AgPb2IBr4 (space group C2/m) | r2SCAN+rVV10 | Ag 4d orbital occupancy per atom: 9.9 | occupied Ag 4d band centre relative to the VBM: -2.14 eV | Pb 6s orbital occupancy per atom: 2.0 | occupied Pb 6s band centre relative to the VBM: -7.00 eV | Pb 6p orbital occupancy per atom: 1.4 | I 5p orbital occupancy per atom: 5.3